Calculated properties

Task: estimate the ωB97M-V//ωB97X-D3(BJ) result for the gas-phase dissociation ZnEtBr⁻ → ZnBr + C2H5⁻ (remark: not checked against measurements).
Answer: energy of dissociation at 0 K 3.43 eV

Task: estimate the LAK on r²SCAN geometries result for an O atom (bonded to 2 In and 1 Zn; 3.44 Å from the defect) at an O vacancy holding one H (charge -1; as H on metal; the missing O was bonded to 3 In; nearest metals In at 2.1 Å, In at 2.1 Å, In at 2.3 Å, In at 3.5 Å and Zn at 3.5 Å) in amorphous InZnO_x (In/Zn = 1/5) (remark: such values missed their lab check; a learned potential made the glass; it may ionize in a larger cell; metals trap two of the electrons, and in HSE06 such forms are almost never as stable as charge +1).
Answer: ¹⁷O NMR quadrupolar coupling parameter C_Q 4.87 MHz

Q: What does r²SCAN+rVV10 give for the surface obtained by adsorbing 2.5 HCl per nm² on bare a-HfO2 (1.20 nm² supercell) (remark: a rebuilt layer, which a real surface needn't reach; one patch of a glass that a learned potential made)?
A: The number of broken back bonds per cell is 1.

Task: estimate the optB86b-vdW on r²SCAN geometries result for the point defect Si_Ti in titanium boride (TiB2) (P6/mmm) (remark: not checked against measurements; may not be converged with the cell's size).
Answer: defect formation energy of dissolved Si, chemical potentials fixed by bulk Si and bulk Ti 6.06 eV

Task: estimate the DFT (PBEsol) result for the band of the P-H stretch of PH2 bonded to Si (2 modes per cell) at the reacting site after the step PH3(g) → PH2* + H* (at the two atoms of one dimer (bare Si and bare Si)) on silicon (001) (clean, 2x1 reconstruction) (2.4 nm² surface cell) (remark: not checked against measurements; the product may have lower forms; rough, from few k-points).
Answer: in-plane infrared intensity I_x + I_y per cell 15 km/mol

Task: estimate the PBEsol on r²SCAN+rVV10 geometries result for perovskite (CaTiO3)_8 containing 4 Ca-site La and 4 Ti-site Al (SG P1, 1 SQS cell, unstressed, pc axes a ≤ b ≤ c) (remark: this method missed its lab check).
Answer: optical dielectric constant ε_opt (E ∥ a) 5.29, relative permittivity at optical frequencies for E ∥ b 5.27 and electronic (ion-clamped) permittivity along c 5.33

Task: estimate the ωB97M-V//ωB97X-D3(BJ) result for the gas-phase dissociative electron attachment e⁻ + SiMe3(vinyl) → SiMe2(vinyl) + CH3⁻ (remark: not checked against measurements).
Answer: thermochemical threshold at 0 K 3.89 eV

Q: What does harmonic transition-state theory on RPBE//rev-vdW-DF2 give for SiClOH* → SiOH* + Cl* on the Mo/Si-terminated (110) surface of tetragonal MoSi2?
A: The log10 of the forward rate constant in s⁻¹ at 200 °C is 10.7, the log10 of the forward rate constant in s⁻¹ at 300 °C is 11.0, the log10 of the forward rate constant in s⁻¹ at 400 °C is 11.2 and the base-10 logarithm of the per-site reverse rate constant in s⁻¹ at 300 °C and unit coverages is 9.7.

Q: What does rev-vdW-DF2 give for adsorbed BHF on Rh(111) (remark: some starts fell apart, so it may be short-lived)?
A: The total net Bader charge summed over the adsorbate atoms is 0.14 e, the ΔΦ upon adsorption (1 adsorbate per 1.01 nm²) is 0.08 eV and the upper end of the adsorbate's harmonic vibrational spectrum is 2446 1/cm.

Q: What does CCSD(T)//PBE0-D3(BJ) give for the gas-phase reaction Bi(NEtMe)3 + H2O → Bi(NEtMe)2(OH) + HNEtMe (remark: not checked against measurements; the barrier from the reactants' complex may be much higher)?
A: The one-step barrier height in enthalpy at 298 K with respect to the free reactants is 4.9 kJ/mol.

Task: estimate the PBE0-D3(BJ)//ωB97X-D3(BJ) result for the gas-phase dissociative ionization e⁻ + iPr-amd → (CH3)2CHNC(CH3)NC(CH3)2⁺ + H + 2 e⁻ (parent molecule: the neutral radical of the N,N'-diisopropylacetamidinato ligand) (remark: not checked against measurements).
Answer: thermochemical threshold at 0 K 8.96 eV

Q: What does rev-vdW-DF2 give for SiCl2(a) → SiCl(a) + Cl(a) on the Si-terminated (111) face of NiSi2 (remark: not checked against measurements)?
A: The reaction energy for separately adsorbed reactants and products is -0.21 eV.

Q: What does CCSD(T)//ωB97X-D3(BJ) give for the gas-phase dissociative ionization e⁻ + RhMe(CO)2 → RhMe(CO) + CO⁺ + 2 e⁻ (remark: not checked against measurements)?
A: The thermochemical threshold at 0 K is 15.43 eV.

Q: What does optB88-vdW//rev-vdW-DF2 give for the elementary step cyclo[CH2CH2CH2CH2CHCH]* → cyclo[CH2CH2CH2CHCHCH]* + H* on the Co(0001) surface (remark: the same calculation in rev-vdW-DF2 missed its lab check)?
A: The activation barrier relative to the adsorbed reactant is 0.30 eV and the E_TS relative to the gas-phase reactant is -0.69 eV.

Q: What does LAK ΔSCF on r²SCAN geometries give for an O atom (of a hydroxyl; neighbours Zn at 2.12 Å (which has 4 O), In at 2.22 Å (6 O), In at 2.38 Å (4 O); H at 0.975 Å; 0.98 Å from the defect) at interstitial H (charge -1; as a hydroxyl; nearest metals Zn at 2.7 Å, Ga at 2.7 Å, Zn at 2.7 Å, In at 2.8 Å and In at 3.0 Å) in a-InGaZnO (In:Ga:Zn = 4:2:3) (remark: a learned potential made the glass; metals trap two of the electrons, and in HSE06 such forms are almost never as stable as charge +1; includes a lasting rearrangement of the glass; without the cell's charged background, about 0.2 eV higher per unit of positive charge)?
A: The core-electron binding energy shift ΔCEBE of O 1s from the O mean in the defect-free film is 0.88 eV.

Q: What does PBE0-D3(BJ)/SMD//B3LYP-D4 give for hydrolytic cleavage of the silicon–germanium bond of the SiGe model compound Si(GeH3)(OH)2-GeH3 facilitated by aqueous H3PO4 (explicit solvation by 3 further H2O, 1 mol dm⁻³ etchant, by an associative mechanism) (remark: this method missed its lab check; the change with temperature is unreliable; ωB97M-V's barriers for Ge and SiGe are far above those from measured etch rates)?
A: The base-10 logarithm of the per-bond Eyring rate in s⁻¹ at 80 °C and an etchant concentration of 1 mol L⁻¹ is -0.8 and the base-10 logarithm of the per-bond Eyring rate in s⁻¹ at 160 °C and an etchant concentration of 1 mol L⁻¹ is -0.3.